With one-shot HSE06 on r²SCAN+rVV10 orbitals and geometries, we obtain for an isolated slab with 8 metal-atom layers built from bulk P21/c ZrO₂ in the (110) orientation (with 4 H2O taken up on each face per 39 Å² cell) (remark: not checked against measurements) an energy relative to the bulk monoclinic (P21/c) phase and free H2O at 0 K of -136.0 meV per cation.
Calculations on [WO₂Cl₂(OH)(H₂O)]- in aqueous media (distorted octahedral, singlet) with ωB97M-V/SMD//B3LYP-D4 with no outer waters yield a lowest Wiberg bond order from W to Cl of 0.40, a highest Wiberg bond order from W to Cl of 0.62, a lowest Wiberg bond order from W to oxo of 1.67, a highest Wiberg bond order from W to oxo of 1.69, a Wiberg bond order from W to hydroxide of 0.77 and a Wiberg bond order from W to water of 0.18.
Calculations on gaseous FeF(CO)2⁺ (cation of: dicarbonylfluoroiron) with ωB97M-V//ωB97X-D3(BJ) yield a ground-state spin multiplicity of 5.
Calculations on a C atom (in C6H12; bonded to 2 H and 2 C; one of 2 alike) of reacted 3-hexyne (turned into C6H11 (with H from the slab, on H and Ru)) on ruthenium (0001) bearing a complete H adlayer in the fcc positions (coverage 0.99 per nm²) with RPBE ΔSCF on r²SCAN+rVV10 geometries (remark: not checked against measurements; other products may be lower) yield a core-level C 1s binding-energy shift (relative to C bonded to 2 H and 2 C in gaseous hexyne, after adding the adsorbate-free surface's work function) of -2.13 eV.
With PBEsol on HSE06 geometries, we obtain for the model's only O atom bonded to three Ga and one Hf in the amorphous InGa3Zn2O8 in a stack of amorphous HfO₂ on an amorphous InGa₃Zn₂O₈ substrate (remark: atoms' shifts narrowly missed their lab check; one small model of the interface) an initial-state O 1s binding-energy shift (relative to the mean line inside the amorphous InGa3Zn2O8) of -0.47 eV.
Calculations on YCu2Si2 (I4/mmm) with r²SCAN + Boltzmann transport (remark: this method missed its lab check) yield a phonon-limited resistivity at 373 K (along a) of 13.1 μΩ cm, a phonon-limited resistivity at 373 K (along c) of 12.8 μΩ cm and a phonon-limited resistivity at 373 K (averaged over directions) of 13.0 μΩ cm.
Calculations on an In atom (bonded to 6 O at 2.03 to 2.36 Å) in amorphous oxide with a metal composition of In:Ga:Zn = 3:1:1 (defect-free, quenched sample 2) with HSE06 on r²SCAN geometries (remark: such values missed their lab check, which had only other elements; a learned potential made the glass) yield a quadrupole coupling C_Q of ¹¹⁵In of -359 MHz.
Calculations on regular Hf-O bonding site near the all-amorphous interface of HfO₂ on InGaZnO₄ (1.5 Å into the amorphous HfO2 from interface 2, total charge 0, reaction: Hf-O + H2 → Hf-H + H-O) with r2SCAN meta-GGA (remark: one path at one site in one model; not checked against measurements) yield an energy of the initial state relative to the neutral site alone and H2 in the gas of 1.46 eV and an energy of the final state relative to the neutral site alone and H2 in the gas of 1.86 eV.
With HSE06 on r²SCAN geometries, we obtain for an O atom (bonded to 4 In at 2.12 to 2.30 Å) (the lower in coupling of 2 such) in amorphous In-Ga-Zn oxide (In:Ga:Zn = 10:1:1) (defect-free, quenched sample 4) (remark: such values missed their lab check; a learned potential made the glass) a quadrupole coupling C_Q of ¹⁷O of 1.45 MHz.
Calculations on F_O in MgO (charge +1, no free-carrier scattering, 1e20 defects/cm³) with PBEsol (partly with r²SCAN force constants) + T-matrix and Boltzmann transport (remark: the same calculation in r2SCAN missed its lab check on dopants that give free carriers; the defect's scattering is probably a little low) yield a reduction of the lattice thermal conductivity at 300 K of 9.2 % and an added thermal resistivity at 300 K of 1.9 m K/kW.
With r2SCAN meta-GGA, we obtain for Cu_Si in Si₂ON₂ (#36) (remark: the spin is unsure) a unpaired electrons (charge +1) of 2, a unpaired electrons (charge 0) of 3, a unpaired electrons (charge -1) of 2, a unpaired electrons (charge -2) of 1, a unpaired electrons (charge -3) of 0.0 and a local moment on the Cu atom (charge +1, in its PAW sphere) of 0.67 μB.
Calculations on the reaction CH3CCH2* → CH3CCH* + H* on Mo(110) with harmonic transition-state theory on RPBE//rev-vdW-DF2 (remark: no saddle, as the path falls straight to the products) yield a log10 of the backward rate constant in s⁻¹ (300 °C, per site at unit coverages) of 1.9.